Formula & System & Functional & Remark & Result \\
\hline
bare TiO$_{2}$ rutile (110) surface & C atom (in C6H14N; bonded to 3 H and C; one of 4 alike) of the adsorbed product of the step SiH3(NiPr2) → SiH3* + NiPr2*, θ = 0.87 nm⁻² & r2SCAN+rVV10 & the product may have lower forms & bond distance R(C–H) 1.09 angstrom; d(C–C) 1.53 angstrom; height z (z = 0 at the top heavy atom of the adsorbate-free surface) 2.5 angstrom \\
clean surface of Al$_{2}$O$_{3}$ in the amorphous phase & C atom (bonded to 2 H, O and C) of intact adsorbed EtOH, θ = 0.90 nm⁻² & r2SCAN+rVV10 & one small patch, and a learned potential made the glass; at best metastable, as a reacted form is lower & bond distance R(C–H) 1.09 angstrom; bond distance R(C–O) 1.46 angstrom; d(C–C) 1.51 angstrom; height z (z = 0 at the top heavy atom of the adsorbate-free surface) 1.9 angstrom \\
hydroxyl-terminated beta-Ga$_{2}$O$_{3}$ (010) surface carrying 5.8 OH/nm² at terminal sites and 5.8 OH/nm² at bridging sites & C atom (in C2H6GaO; bonded to 3 H and Ga) of the adsorbed product of the step O-GaMe2* + N2O → O-GaMe(OMe)* + N2 (earlier: GaMe3 binds at O-H and loses Me as CH4), θ = 0.73 nm⁻² & r2SCAN+rVV10 & the product may have lower forms & bond distance R(C–H) 1.09 angstrom; bond distance R(C–Ga) 1.94 angstrom; height z (z = 0 at the top heavy atom of the adsorbate-free surface) 1.5 angstrom \\
dried amorphous SiO2, with strained, exposed Si and 1.4 free OH per nm² & C atom (bonded to 3 H and C; 3.8 Å above the adsorbate-free surface's top heavy atom; one of 2 alike) of intact adsorbed SiH2(NEt2)2, coverage 0.69 per nm² & r2SCAN+rVV10 & one small patch, and a learned potential made the glass; the surface is metastable, as it has a lower form; at best metastable, as a reacted form is lower & bond distance R(C–H) 1.09 angstrom; d(C–C) 1.52 angstrom \\
hydroxylated wurtzite ZnO(10$\bar{1}$0) slab with surface densities of 3.0 terminal OH, 3.0 bridging OH and 3.0 H$_{2}$O per nm² & C atom (in C3H9Si; bonded to 3 H and Si; one of 3 alike) of the adsorbed product of the step O-H* + SiMe3(NMe2) → O-SiMe3* + HNMe2, θ = 0.75 nm⁻² & r2SCAN+rVV10 & the product may have lower forms & bond distance R(C–H) 1.09 angstrom; bond distance R(C–Si) 1.87 angstrom; height z (z = 0 at the top heavy atom of the adsorbate-free surface) 2.2 angstrom \\
amorphous HfO2 with 6.7 OH per nm² & C atom (in C6H17HfN2O; bonded to 3 H and C; one of 2 alike) of the adsorbed product of the step O-Hf(NEtMe)3* + H2O → O-Hf(NEtMe)2(OH)* + HNEtMe (earlier: Hf(NEtMe)4 binds at O-H and loses NEtMe as HNEtMe), coverage 0.84 per nm² & r2SCAN+rVV10 & one small patch, and a learned potential made the glass; the product may have lower forms & bond distance R(C–H) 1.09 angstrom; d(C–C) 1.53 angstrom; height z (z = 0 at the top heavy atom of the adsorbate-free surface) 2.8 angstrom \\
amorphous Ta$_{2}$O$_{5}$ surface at a coverage of 4.7 OH per nm² & C atom (in C12H29N3Ta; bonded to 3 H and C; one of 7 alike) of the adsorbed product of the step O-H* + Ta(NtBu)(NEt2)3 → O-Ta(NtBu)(NEt2)2* + HNEt2, θ = 0.79 nm⁻² & r2SCAN+rVV10 & one small patch, and a learned potential made the glass; the surface is metastable, as it has a lower form; the product may have lower forms & bond distance R(C–H) 1.09 angstrom; d(C–C) 1.53 angstrom; height z (z = 0 at the top heavy atom of the adsorbate-free surface) -0.7 angstrom \\
AlN(0001), with three F for every four top Al atoms & C atom (in C3H9Si; bonded to 3 H and Si; one of 3 alike) of reacted SiMe3Cl (split into C3H9Si (on F) and Cl (on Al)), coverage 1.00 per nm² & r2SCAN+rVV10 & the slab has an unscreened polarization field; other products may be lower & bond distance R(C–H) 1.09 angstrom; bond distance R(C–Si) 1.84 angstrom; height z (z = 0 at the top heavy atom of the adsorbate-free surface) 2.4 angstrom \\
Ir(111), with a quarter layer of O in fcc hollows (2×2) & C atom (bonded to 3 H, and to Ir of the surface) of intact adsorbed CH3, coverage 0.98 per nm² & r2SCAN+rVV10 & - & bond distance R(C–H) 1.09 angstrom; adsorbate–surface C–Ir bond length 2.10 angstrom; height z (z = 0 at the top heavy atom of the adsorbate-free surface) 0.9 angstrom \\
hydroxylated monoclinic ZrO$_{2}$ ($\bar{1}$11) facet with 4.5 μ-OH groups per nm² & C atom (bonded to 3 H and C; one of 4 alike) of intact adsorbed Si(OEt)4, θ = 0.75 nm⁻² & r2SCAN+rVV10 & a bond of the surface opens & bond distance R(C–H) 1.09 angstrom; d(C–C) 1.51 angstrom; height z (z = 0 at the top heavy atom of the adsorbate-free surface) 2.7 angstrom \\
pristine molybdenum (110) substrate & C atom (in C10H9Ni; bonded to H, 2 C and Ni; one of 4 alike) of reacted NiCp2 (split into C10H9Ni (on Mo) and H (on Mo)), θ = 0.89 nm⁻² & r2SCAN+rVV10 & other products may be lower & bond distance R(C–H) 1.08 angstrom; minimum C–C bond length 1.43 angstrom; largest bonded C–C distance 1.44 angstrom; bond distance R(C–Ni) 1.99 angstrom; height z (z = 0 at the top heavy atom of the adsorbate-free surface) 3.2 angstrom \\
pristine TiN (100) facet & C atom (in C5H5Ni; bonded to H, 2 C and Ni; one of 5 alike) of reacted NiCp2 (split into C5H5Ni (on N) and C5H5 (on Ti)), θ = 0.86 nm⁻² & r2SCAN+rVV10 & other products may be lower & bond distance R(C–H) 1.08 angstrom; minimum C–C bond length 1.42 angstrom; largest bonded C–C distance 1.43 angstrom; bond distance R(C–Ni) 2.12 angstrom; height z (z = 0 at the top heavy atom of the adsorbate-free surface) 3.4 angstrom \\